Computed values

With HSE06, we obtain for La$_{2}$PtSe in R-3m, #166 (remark: without LO-TO splitting) a maximum zone-center phonon frequency (no LO-TO splitting) of 145 cm⁻¹.
With r2SCAN, we obtain for Pt$_{2}$B in P6$_{3}$/mmc, #194 ((0001) biaxial strain, ε = +2.25%) an atomic volume of 13.1 Å³/atom.